Simulation summary

Compound, Space group, Case, Method, Remark, Result
Ta₇W, "P-4m2, no. 115", -, r2SCAN meta-GGA, -, density 16.52 g/cm³; mean nearest-neighbour distance 2.700 Å; lattice parameter along the a axis 5.287 Å; c-axis lattice parameter 5.217 Å; W–neighbour distance averaged over the 12 closest atoms 3.031 Å; Ta–neighbour distance averaged over the 12 closest atoms 3.003 Å
WAl₃, "Pmm2, no. 25", "neutral W on the Al site (site 2 of 3), 32 atoms per supercell", HSE06 hybrid DFT, -, mean density of states in a window of roughly ±0.4 eV centred on E_F 0.283 states/eV per atom
Mg₂Sc₃Ni₂, -, "(110)-cut slab, approximately 11 Å thick, indexed in the ordered unit cell, with In on the outermost Mg sites", HSE06 hybrid DFT, -, computed band gap E_g 0.00 eV
Bi₃Te₂Se₂, "C2/m, no. 12", "Br on the Se site, doped with 16.7% bromine", DFT (PBEsol), -, mean density of states in a window of roughly ±0.4 eV centred on E_F 0.407 states/eV per atom
ScNiPt₃Au, "R3m, no. 160", -, r2SCAN meta-GGA, -, volume 16.0 Å^3/atom
BaSrMgAs₂, "Cmc2₁, no. 36", "(100) face, 6.8 Å slab", HSE06 hybrid DFT, -, VBM depth below vacuum 3.72 eV
Ti₄CuGaN₂, "P-6m2, no. 187", -, HISS, -, mean density of states in a window of roughly ±0.4 eV centred on E_F 0.326 states/eV per atom
Ta₅Nb₂MoC₈, "C2/m, no. 12", "Sc on the Ta site (site 1 of 4), substitution level 1/10", DFT-LDA, -, mean density of states in a window of roughly ±0.4 eV centred on E_F 0.332 states/eV per atom
Ag₂InSe₂S, "Cc, no. 9", -, DFT (PBEsol), -, volume 25.2 Å^3/atom
In₇P₆Sb, "P1, no. 1", -, r2SCAN meta-GGA, -, computed width of the largest electronic gap close to E_F 0.464 eV; computed energy gap between occupied and unoccupied states 0.464 eV
SnGeSi₄N₈, "Pm, no. 6", -, HSE03, doubtful: it includes the strain energy of another functional's geometry, excess enthalpy over a mechanical mixture of Pm SnSi₂N₄ and Pm GeSi₂N₄ 12.18 meV atom⁻¹
Fe₅Sb₄, "Imm2, no. 44", -, r2SCAN+rVV10, -, mean density of states in a window of roughly ±0.4 eV centred on E_F 0.658 states/eV per atom; spin polarization near the Fermi level -36.73 %; max. atomic spin moment m_s 2.822 μ_B